{"formula": "MnW2Se2S4", "sg": "#7", "xc": "r²SCAN+rVV10 shifted to the HSE06 gap", "refractive index at long wavelengths": 3.48, "electronic permittivity": 12.1, "refractive index at 589 nm": 4.34, "birefringence at long wavelengths": 0.730, "birefringence at 589 nm": 1.687, "onset of direct absorption at 1 per μm [eV]": 1.34}
{"formula": "Cs4IrO4", "sg": "#12", "xc": "r²SCAN shifted to the HSE06 gap", "refractive index at long wavelengths": 1.94, "electronic permittivity": 3.77, "refractive index at 589 nm": 2.05, "birefringence at long wavelengths": 0.222, "birefringence at 589 nm": 0.288, "onset of direct absorption at 1 per μm [eV]": 2.31}